DFT results

CdSe0.375Te0.625 (P63mc), random alloy; r2SCAN+rVV10; mixing enthalpy: 10.1 meV per atom; regular-solution coefficient of the mixing energy: 0.086 eV per shared site; ρ: 5.73 g/cm^3; volume in excess of the Vegard's law prediction: -0.2 %
Bi4Sb4Te9 (#166), random alloy; r2SCAN+rVV10; mixing enthalpy: 1.2 meV per atom; regular-solution coefficient of the mixing energy: 0.010 eV per shared site; ρ: 7.14 g/cm^3; volume in excess of the Vegard's law prediction: 0.2 %
Mg0.745Pb0.255S (#225), random alloy; r2SCAN+rVV10; mixing enthalpy: 83.5 meV per atom; regular-solution coefficient of the mixing energy: 0.881 eV per shared site; ρ: 4.30 g/cm^3; volume in excess of the Vegard's law prediction: 2.0 %
Ca0.625Y0.375TiO3 (#62), random alloy; r2SCAN+U; mixing enthalpy: -2.4 meV per atom; regular-solution coefficient of the mixing energy: -0.052 eV per shared site; net spin magnetic moment per atom: 0.07 μ_B/atom; ρ: 4.52 g/cm^3; volume in excess of the Vegard's law prediction: 0.1 %
SrRu0.75Hf0.25O3 (#140), random alloy; DFT-r2SCAN (remark: The cell didn't keep the structure that is given, since the atoms of one kind of site moved 0.23 Å together, so its values are those of a distorted form); mixing enthalpy: -4.9 meV per atom; regular-solution coefficient of the mixing energy: -0.130 eV per shared site; net spin magnetic moment per atom: 0.30 μ_B/atom; ρ: 6.80 g/cm^3; volume in excess of the Vegard's law prediction: 0.0 %
La1.5Bi0.5O2Te (#139), random alloy; DFT-r2SCAN; mixing enthalpy: 4.9 meV per atom; regular-solution coefficient of the mixing energy: 0.065 eV per shared site; ρ: 7.15 g/cm^3; volume in excess of the Vegard's law prediction: 0.1 %
Mo0.25Fe0.75 (#229), random alloy; DFT-r2SCAN; mixing enthalpy: 114.6 meV per atom; regular-solution coefficient of the mixing energy: 0.611 eV per shared site; net spin magnetic moment per atom: 1.76 μ_B/atom; ρ: 8.63 g/cm^3; volume in excess of the Vegard's law prediction: 0.1 %
NbCrAlC (#194), random alloy; DFT-r2SCAN; mixing enthalpy: 65.6 meV per atom; regular-solution coefficient of the mixing energy: 0.525 eV per shared site; ρ: 5.79 g/cm^3; volume in excess of the Vegard's law prediction: 2.7 %